ordered ZrSb0.5P0.5 [P63/mmc, hexagonal] by r2SCAN meta-GGA -> formation energy -1.29 eV/atom
Ca3AsP2 [P-62m, hexagonal] by r²SCAN+rVV10 -> formation energy -1.28 eV/atom
TlFe(BO3)2 [R-3, rhombohedral] by r²SCAN+U -> formation energy -2.00 eV/atom
LiCd2InS4 [Cm, monoclinic] by r2SCAN meta-GGA -> formation energy -0.95 eV/atom
Mg3Hg12WSe16 [I-43m, cubic] by r²SCAN+rVV10 -> formation energy -0.36 eV/atom
ZrTaN [P4/nmm, tetragonal] by r2SCAN meta-GGA -> formation energy -1.30 eV/atom
K3Na8Fe(NO3)2(SO4)6·6H2O [R-3] by r²SCAN+U+rVV10 -> formation energy -1.61 eV/atom
Sc2PtGe [P21/m, monoclinic] by r2SCAN meta-GGA -> formation energy -1.15 eV/atom
ScCoSn [Pnma, orthorhombic], spin polarization neglected by r2SCAN meta-GGA -> formation energy -0.41 eV/atom
Ba4VN4 [P-1, triclinic] by r2SCAN meta-GGA -> formation energy -1.04 eV/atom
In3AlO6 [R-3] by HSE06 hybrid DFT -> formation energy -1.99 eV/atom
ordered Mg0.75Hg0.25Se [P-43m, cubic] by r²SCAN+rVV10 -> formation energy -1.14 eV/atom